compound, system, theory, remark, "site-averaged Ga 2p CLS (12 Ga sites, site BE minus mean Ga BE in the defect-free film) [eV]", ΔE_B(Ga 2p) relative to the Ga average in the defect-free film (minimum of 12 Ga sites) [eV], "Ga 2p binding energy minus its mean over Ga atoms in the defect-free film, highest of 12 sites where the atom in question is Ga [eV]", "Ga 2p XPS binding energy shift from the gallium average of the defect-free film, mean of the 5 sites coordinated to 3 O and 1 H [eV]", "Ga 2p XPS binding energy shift from the gallium average of the defect-free film, mean of the 7 sites coordinated to 4 O and 1 H [eV]", "site-averaged In 3d CLS (6 In sites, site BE minus mean In BE in the defect-free film) [eV]"
a-InGaZnO₄ (cooling rate 270 K/ps), nearest metal to an H on metal at interstitial H (charge -1), LAK ΔSCF on r²SCAN geometries, "not checked against measurements; a learned potential made the glass; without the cell's charged background, about 0.2 eV higher per unit of positive charge; some sites include a lasting rearrangement of the glass; most sites probably have a lower form", -0.29, -0.63, 0.18, -0.27, -0.31, -0.05